{"compound": "Pd8Pt2Ga", "space_group": "C2/m", "system": "(111) surface", "method": "r2SCAN meta-GGA", "specific surface energy [J m-2]": 1.7}
{"compound": "ErGaO3", "space_group": "P63cm", "system": "(21-30) surface", "method": "r2SCAN meta-GGA", "specific surface energy [J m-2]": 1.1}